Simulation summary

gaseous GeH2(OH2), name: aquadihydridogermanium
functional: ωB97M-V//ωB97X-D3(BJ)
Ge 4p share of the orbital emptied by vertical ionization: 58 %
Ge 4s share of the orbital emptied by vertical ionization: 21 %
H 1s share of the orbital emptied by vertical ionization: 18 %
root-mean-square radius of the orbital emptied by vertical ionization: 1.6 Å

gaseous GeHMe2, name: hydridodimethylgermanium
functional: ωB97M-V//ωB97X-D3(BJ)
Ge 4p share of the orbital emptied by vertical ionization: 68 %
Ge 4s share of the orbital emptied by vertical ionization: 10 %
H 1s share of the orbital emptied by vertical ionization: 10 %
C 2p share of the orbital emptied by vertical ionization: 8 %
root-mean-square radius of the orbital emptied by vertical ionization: 1.7 Å

gaseous GeH2F, name: fluorogermyl radical
functional: ωB97M-V//ωB97X-D3(BJ)
Ge 4p share of the orbital emptied by vertical ionization: 60 %
Ge 4s share of the orbital emptied by vertical ionization: 14 %
H 1s share of the orbital emptied by vertical ionization: 14 %
F 2p share of the orbital emptied by vertical ionization: 8 %
share of the orbital emptied by vertical ionization that lies outside the free atoms' occupied shells: 5 %
root-mean-square radius of the orbital emptied by vertical ionization: 1.6 Å

gaseous GeEt2, name: diethylgermanium
functional: ωB97M-V//ωB97X-D3(BJ)
Ge 4p share of the orbital emptied by vertical ionization: 47 %
C 2p share of the orbital emptied by vertical ionization: 22 %
Ge 4s share of the orbital emptied by vertical ionization: 17 %
H 1s share of the orbital emptied by vertical ionization: 9 %
root-mean-square radius of the orbital emptied by vertical ionization: 1.9 Å